When gaseous Mg(EtCp)(NH2) (name: amido(ethylcyclopentadienyl)magnesium) is calculated with ωB97M-V//ωB97X-D3(BJ) (remark: not checked against measurements; the ion is at best metastable), the adiabatic electron affinity is -0.13 eV and the anion vertical detachment energy is 0.43 eV.